1. Pt7Cu4 (P-1, triclinic): MEAM (force field) cell volume per atom 14.1 Å³/atom
2. ZrGa2Al (I-4m2, tetragonal): r²SCAN cell volume per atom 17.3 Å³/atom
3. Sc6AsSe5 (C2/m, monoclinic): GGA-PBEsol cell volume per atom 19.8 Å³/atom
4. Mo3WS6 (Pm, monoclinic): r²SCAN cell volume per atom 16.7 Å³/atom
5. Ag2GeTe3 (Cmc21): GGA-PBEsol cell volume per atom 30.3 Å³/atom
6. BaYBi (I4/mmm, tetragonal): PET-OMAD-S (machine-learned potential) cell volume per atom 36.3 Å³/atom
7. Ca2AuO2Br (R-3m, rhombohedral): r2SCAN+D4 cell volume per atom 19.6 Å³/atom
8. HfTaGe (P4/nmm, tetragonal): PET-MAD-S 1.6 (machine-learned potential) cell volume per atom 18.2 Å³/atom